compound; space group; case; theory; remark; result
InGaZnO4 in the amorphous phase; -; "In atom (bonded to 5 O; 3.41 Å from the defect) at an O vacancy holding one H (charge +1; as H on metal; the missing O was bonded to 2 Ga and 1 Zn; nearest metals Zn at 2.2 Å, Ga at 2.2 Å, Ga at 2.4 Å, Zn at 2.8 Å and Ga at 3.2 Å)"; HSE06 on r2SCAN geometries; "such values missed their lab check, which had only other elements; a learned potential made the glass"; ¹¹⁵In NMR quadrupolar coupling parameter C_Q 163 MHz
amorphous SiO2 film surface with an areal OH density of 4.1/nm²; -; "bis(tert-butylimido)bis(dimethylamido)molybdenum adsorbed on a full inhibitor layer of (dimethylamino)trimethylsilane (bound by SiMe3(NMe2) + H* → SiC3H9* + C2H7N; 2.8 per nm²), less one molecule per cell,, surface cell area 1.45 nm²"; transition-state theory on optB88-vdW//r2SCAN+rVV10; "not checked against measurements; one patch of a glass that a learned potential made; the slab has a lower form; with estimated vibrations"; "common logarithm of k_des in s⁻¹ for the molecularly adsorbed species leaving intact at 150 °C 8.5; common logarithm of k_des in s⁻¹ for the molecularly adsorbed species leaving intact at 250 °C 10.7; common logarithm of k_des in s⁻¹ for the molecularly adsorbed species leaving intact at 350 °C 12.1"
zinc-blende GaSb; F-43m; O on Sb's site; DD-RSH-CAM; -; "d_min(O–Ga), q = +1 2.00 Å; Δr(O) from the lattice site, q = +1 0.59 Å; d_min(O–Ga), q = -1 1.97 Å; Δr(O) from the lattice site, q = -1 0.72 Å; d_min(O–Ga), q = -3 1.90 Å; Δr(O) from the lattice site, q = -3 1.08 Å"
monoclinic O2Zr; P2_1/c, No. 14; defect pair of C substituting for O and H in an interstitial position, charge 0, spin 1/2, on the O site with 3 Zr at a mean 2.09 Å, about C1 symmetry, nucleus: O with 4 Zr at 2.17 to 2.31 Å, 2.91 Å from the atom with the most spin; hybrid DFT (HSE06); this charge is never the stable one; "¹⁷O A_iso -9.35 MHz; electron–nuclear dipolar coupling constant T for ¹⁷O (A∥ = A_iso + 2T) -3.14 MHz; integrated spin magnetization in the atom's Voronoi volume 0.022 electrons; integrated s spin density inside the atomic PAW sphere 0.001 electrons; p contribution to the site's PAW-sphere spin magnetisation 0.014 electrons"
amorphous In-Ga-Zn-O (In:Ga:Zn = 5:1:3); -; "O atom (bonded to 4 In; 2.96 Å from the defect) at an O vacancy (charge 0; the missing O was bonded to 3 In and 1 Zn; nearest metals In at 1.7 Å, In at 1.9 Å, Zn at 2.2 Å, In at 2.7 Å and In at 3.5 Å)"; DFT (r2SCAN); "not checked against measurements; a learned potential made the glass; with the core hole its sign may differ"; "ΔEB(O 1s, initial state) with respect to the pristine-film O average 0.13 eV; initial-state contribution to the O 1s binding energy shift, referenced to the same atom with no defect present -0.01 eV"
Al(C2H5)Br2 adsorbed on the Al-terminated Al3Ta(110) surface; -; -; rev-vdW-DF2; this method missed its lab check; "adsorption energy, with more negative values meaning stronger binding -2.15 eV; ΔE_form (ref. Al(s), HBr(g), CH4(g), H2(g)) -2.89 eV"
gaseous Se(SiH3)Cl⁻; -; doublet, anion of: chloro(silyl)selenium; ωB97X-D3(BJ); -; "Se–Si interatomic distance 2.226 Å; Se–Cl interatomic distance 2.811 Å; Cl–Se–Si interatomic angle 73 degrees"
SiH3SiH2SiH2* → SiH3SiH2* + SiH2* over Ni-terminated δ-Ni2Si (100) (b < a < c); -; -; harmonic transition-state theory on optB88-vdW//rev-vdW-DF2; "the same calculation in rev-vdW-DF2 missed its lab check on barriers; an adsorbate has partly split; only an estimate, as no saddle converged"; "decadic logarithm of the forward rate coefficient in s⁻¹ at 200 °C 5.7; decadic logarithm of the forward rate coefficient in s⁻¹ at 300 °C 7.1; decadic logarithm of the forward rate coefficient in s⁻¹ at 400 °C 8.0"
GaF3(01-12) surface at a six-coordinate site; -; reaction Ga* + F* + Hhfac(g) → Ga(hfac)* + HF(g) at a top Ga atom (originally bonded to 6 F), 2.01 nm² supercell; rev-vdW-DF2//r2SCAN+rVV10; not checked against measurements; ligand uptake energy (negative = exothermic) -0.61 eV
B1 MgO; -; B substituting for Mg, ground-state structure at each charge state q; hybrid DFT (HSE06); not checked against measurements; "(1+/0) defect level above the top of the valence band 5.70 eV; linear pressure coefficient of ε(+1/0) − E_VBM -6 meV/GPa; pressure coefficient of EC − ε(+1/0) 70 meV/GPa"
an adlayer of NH on Si-terminated C54-TiSi2(111); -; 1.36 nm² cell; optB88-vdW//rev-vdW-DF2; not checked against measurements; mean energy of formation per adsorbate from NH3(g) and H2(g) at 0.7 per nm² -0.54 eV
gas-phase dissociation BMe2(NSi2H6)⁻ → BMe2 + NSi2H6⁻; -; -; ωB97M-V//ωB97X-D3(BJ); "not checked against measurements; the ion is at best metastable"; fragmentation energy at 0 K 1.98 eV